polar Pca2₁ ZrO2 with cation-site fractions of 3.12% Ga and 3.12% Nb (stress-free, one quasi-random Zr30GaNbO64 cell, uniform polarization reversal with oxygen crossing the cation planes, through Pbcm) was studied in r²SCAN+rVV10 (remark: this method missed its lab check; real films switch at far lower fields), where its intrinsic coercive field from the path's steepest slope (forward) equals 12.3 MV/cm and its intrinsic coercive field from the path's steepest slope (backward) equals 12.2 MV/cm.
the reaction Cu(acac)* → Cu* + acac* on Al-terminated θ-CuAl2(001) (acac: acetylacetonate) was studied in rev-vdW-DF2 (remark: the saddle has no imaginary mode on a rigid slab), where its Cu-O distance in the transition state (breaking bond) equals 3.19 Å, its net Bader charge on the adsorbate in the transition state equals -3.37 e and its zero-point correction to the forward barrier equals -0.02 eV.
the dissociation of adsorbed SiH3SiHSiH3 into adsorbed SiH3SiH and SiH3 on Si-terminated C49 TiSi2(021) (lattice parameters a < c < b) was studied in optB88-vdW//rev-vdW-DF2 (remark: not checked against measurements), where its reaction energy (each species adsorbed separately) equals -0.52 eV.
Within transition-state theory on r²SCAN+rVV10, the reaction Ru(EtCp)(dmpd) → Ru(dmpd)* + EtCp* (Ru(EtCp)(dmpd) = (2,4-dimethylpentadienyl)(ethylcyclopentadienyl)ruthenium) at a full inhibitor layer of aniline (bound by aniline → C6H6N* + ½ H2; 4.5 per nm²) on bare TiN(100) (1.78 nm² cell, gas at 10 Pa) (remark: not checked against measurements; a structure isn't fully relaxed; a surface atom is drawn up, over an unknown barrier; from a constrained structure, not a true saddle; its electronic state is in doubt; with estimated vibrations) is found to have a Arrhenius activation energy of the reaction from the adsorbed state (250 °C) of 5.42 eV, a log10 of the prefactor of the reaction from the adsorbed state in s⁻¹ (250 °C) of 13.9, a log10 of the rate constant of the reaction from the adsorbed state in s⁻¹ (250 °C) of -38.3 and a log10 of the reaction probability per collision (250 °C) of -53.0.
Within HSE06 on r²SCAN+rVV10 geometries, indium-doped wurtzite GaN (33.3% of cation sites) ((0001) film at -2% biaxial strain, one quasi-random Ga32In16N48 cell, lowest unconstrained path found for polarization reversal in 48 formula units) is found to have a calculated band gap (at the transition state) of 2.2 eV.
Within HSE06-D3(BJ)//r²SCAN+rVV10, an inhibitor layer of butanethiol (bound by BuSH + OH* → C4H9S* + H2O) on Cu2O(100) with 5.6 bridging OH per nm² (a model of copper's native oxide) (1.43 nm² cell) (remark: r2SCAN+rVV10 missed its lab check on layers' densities and losses) is found to have a reaction energy per added molecule (from 4.2 to 4.9 per nm²) of -1.52 eV and a reaction energy per added molecule (from 4.9 to 5.6 per nm²) of -1.59 eV.
An ordered monolayer of the carboxylic acid C9H18O2 (R-COOH → RCOO* + ½ H2, R = octyl) on clean molybdenum (110) surface (3.58 molecules per nm², 1 per cell) was studied in optB88-vdW on rev-vdW-DF2 geometries (remark: this kind of calculation missed its lab check; such changes were mostly too negative; noisy by about 0.05 eV; a carboxylate has bent over, and binds through its carbon too), where its change in work function on coating equals -0.88 eV.
Within r²SCAN+rVV10, boron-doped wurtzite GaN (16.7% of cation sites) ((0001) film at +1% biaxial strain, one quasi-random Ga40B8N48 cell, single domain) (remark: this method missed its lab check; linear only in small strains; functionals disagree widely) is found to have a piezoelectric constant d33,f of a clamped film (along its normal) of -3.79 pm/V.
Within ωB97X-D3(BJ), gaseous Si(SiMe3)F2⁻ (singlet, anion of: difluoro(trimethylsilyl)silicon) is found to have a Hirshfeld charge on the central Si atom of -0.13 e, a Hirshfeld charge on the trimethylsilyl ligand of -0.28 e and a Hirshfeld charge on each F atom of -0.29 e.
An In atom (neighbours O at 2.07, 2.07, 2.11 and 2.20 Å; nearest metal Ga at 3.21 Å; 2.62 Å from the defect) at an O vacancy (charge +2; the missing O was bonded to 3 In; nearest metals In at 2.4 Å, In at 2.6 Å, In at 2.9 Å, Zn at 3.1 Å and In at 4.0 Å) in low-density a-InGaZnO4 model with ρ = 4.75 g·cm⁻³ was studied in r²SCAN ΔSCF (remark: not checked against measurements; a learned potential made the glass; without the cell's charged background, about 0.2 eV higher per unit of positive charge), where its core-level In 3d binding-energy shift (relative to its element's mean in the defect-free film) equals 0.73 eV.
The reaction NH2* + H* → NH3(g) (recombinative desorption) at two neighbouring top atoms (Ga-NH2 and Ga-H) on otherwise H-covered GaN(0001), strained by −3.0% in its plane (H on three top atoms in four, 0.99 nm² cell) was studied in transition-state theory on rev-vdW-DF2//r²SCAN+rVV10 (remark: r2SCAN+rVV10 missed its lab check on barriers; the products lie above the transition state; the surface rearranged as it relaxed), where its log10 of the rate constant of crossing the barrier in s⁻¹ (700 °C) equals 5.9, its log10 of the rate constant of crossing the barrier in s⁻¹ (900 °C) equals 7.3 and its log10 of the rate constant of crossing the barrier in s⁻¹ (1100 °C) equals 8.3.
Within r²SCAN, an H atom (of a hydroxyl; nearest O at 0.972 and 2.32 Å; its O has In at 2.13 Å (which has 6 O), Ga at 2.20 Å (5 O), In at 2.25 Å (5 O)) at interstitial H (charge +1; as a hydroxyl; nearest metals In at 2.8 Å, Ga at 2.9 Å, In at 2.9 Å, In at 3.1 Å and In at 3.1 Å) in non-crystalline In-Ga oxide of metal composition In:Ga = 3:1 (remark: such values missed their lab check, which had only other elements; a learned potential made the glass; includes a lasting rearrangement of the glass) is found to have a quadrupole coupling C_Q of ²H of 0.279 MHz and a field-gradient asymmetry η of 0.01.